DFT results

At the HSE06@PBE level, a (100) slab of As2Na2Pd in Cmcm (film 12.0 angstroms in thickness) shows a computed direct band gap of 1.085 eV.

At the r2SCAN+rVV10 level, cobalt replacing nickel in B2CNi2Th in I4/mmm (1 out of 10) shows a ΔE_sub of 0.3 eV.

At the WC level, manganese replacing scandium in InN5Sc4 in I4/m (1 out of 12) (remark: doubtful: the moment doesn't fit the electron count, so bands are partly filled on this k-mesh) shows a total spin moment m_s of the cell of 2.654 μB and a maximum atom-resolved spin moment of 2.888 μB.

At the HSE06@PBE level, a (100) slab of AlGa4P5 in Imm2 (film 5.8 angstroms in thickness) shows an electron affinity (EA) of 4.8 eV.

At the LDA level, AlGa2In3Se6 in Cm (remark: doubtful: it includes the strain energy of another functional's geometry) shows a mixing enthalpy with respect to Cm InGaSe2 and Cm InAlSe2 of -4.180 meV atom⁻¹.

According to CHGNet 0.3.0 (machine-learned potential), the (10-10) surface of Fe2Si in P-3m1 (10.2 Å film) has an E_surf of 1.3 J/m2.

At the r2SCAN+rVV10 level, a (100) slab of GaRu3 in I4/mmm (film 7.4 angstroms in thickness) (remark: doubtful: it includes the strain energy of another functional's geometry) shows an E_surf of 2.8 J/m2.

At the EAM (force field) level, the (110) surface of L10 NiCu in P4/mmm (8.7 Å film) shows an E_surf of 1.7 J/m2.

According to LDA, Cd4LaNaP4 in P2/m (remark: doubtful: it includes the strain energy of another functional's geometry) has a ΔE_f of -0.5 eV per atom.

At the LDA level, the (100) surface of Ga2AlSb3 in Imm2 (6.6 Å film) shows an electron affinity (EA) of 4.7 eV.

At the MS2 level, tantalum replacing titanium in cubic perovskite O3SrTi (1 out of 7) (remark: doubtful) shows a total spin moment m_s of the cell of 0.325 μB and a maximum atom-resolved spin moment of 0.050 μB.

According to SevenNet-0 (machine-learned potential), a (001) slab of tetragonal CsO4Re in I4_1/amd (film 7.3 angstroms in thickness) has an E_surf of 0.1 J/m2.

At the PBE level, a neutral indium-site vacancy in AlCu2InO4 in P-3m1 (supercell size: 32 atoms) shows a mean radial shift ⟨Δr⟩ of the defect's first neighbours (negative if inward) of 0.101 Å and a maximum displacement of a host atom from its unrelaxed position of 0.201 Å.

At the LDA level, neutral interstitial lithium in cubic RuTe2 (supercell size: 24 atoms) shows a computed electronic gap between occupied and empty levels of 0.000 eV.

According to PBE, a (11-20) slab of Au2IrPt in P-6m2 (film 8.3 angstroms in thickness) (remark: doubtful: it includes the strain energy of another functional's geometry) has an E_surf of 1.2 J/m2.

At the PBEsol level, a (100) slab of CoFeNi in I4mm (film 4.9 angstroms in thickness) shows a net spin moment of 1.7 Bohr magnetons per atom.